Computed values

crystal, system, method, remark, result
gaseous Mg(vinyl)Cl, name: chloro(vinyl)magnesium, binary-encounter-Bethe (BEB) theory on G0W0 levels//ωB97X-D3(BJ), this method missed its lab check, peak total electron-impact ionisation cross-section 11.7 Å²
gaseous SeMe(NHtBu), name: (tert-butylamido)(methyl)selenium, binary-encounter-Bethe (BEB) theory on Hartree-Fock orbitals with an ωB97M-V threshold, this method missed its lab check, peak total electron-impact ionisation cross-section 19.9 Å²
gaseous Co(EtCp), name: (ethylcyclopentadienyl)cobalt, binary-encounter-Bethe (BEB) theory on G0W0 levels//ωB97X-D3(BJ), not checked against measurements, peak total electron-impact ionisation cross-section 23.3 Å²; electron energy at the peak of the ionisation cross section 78 eV
gaseous InCl2(iPr-amd), "name: dichloro(N,N'-diisopropylacetamidinato)indium", binary-encounter-Bethe (BEB) theory on Hartree-Fock orbitals with an ωB97M-V threshold, this method missed its lab check, peak total electron-impact ionisation cross-section 32.5 Å²
gaseous AsMe2(OiPr), name: isopropoxydimethylarsine, binary-encounter-Bethe (BEB) theory on G0W0 levels//ωB97X-D3(BJ), this method missed its lab check, peak total electron-impact ionisation cross-section 21.2 Å²
gaseous MnMe(CO)3, name: tricarbonyl(methyl)manganese, binary-encounter-Bethe (BEB) theory on G0W0 levels//ωB97X-D3(BJ), not checked against measurements; a ground state's spin is unsure, peak total electron-impact ionisation cross-section 16.5 Å²; electron energy at the peak of the ionisation cross section 90 eV
gaseous InMe2(CH2SiMe3), name: dimethyl(trimethylsilylmethyl)indium, binary-encounter-Bethe (BEB) theory on Hartree-Fock orbitals with an ωB97M-V threshold, this method missed its lab check, peak total electron-impact ionisation cross-section 24.7 Å²
gaseous RhO(OH), name: hydroxooxorhodium, binary-encounter-Bethe (BEB) theory on G0W0 levels//ωB97X-D3(BJ), not checked against measurements, peak total electron-impact ionisation cross-section 9.47 Å²; electron energy at the peak of the ionisation cross section 88 eV
gaseous Bi(SH), name: (sulfanyl)bismuth, binary-encounter-Bethe (BEB) theory on Hartree-Fock orbitals with an ωB97M-V threshold, this method missed its lab check, peak total electron-impact ionisation cross-section 9.47 Å²
gaseous TeOBr2, name: dibromooxotellurium, binary-encounter-Bethe (BEB) theory on Hartree-Fock orbitals with an ωB97M-V threshold, this method missed its lab check, peak total electron-impact ionisation cross-section 12.7 Å²
gaseous NiF, name: nickel monofluoride, binary-encounter-Bethe (BEB) theory on Hartree-Fock orbitals with an ωB97M-V threshold, not checked against measurements, peak total electron-impact ionisation cross-section 4.93 Å²; electron energy at the peak of the ionisation cross section 126 eV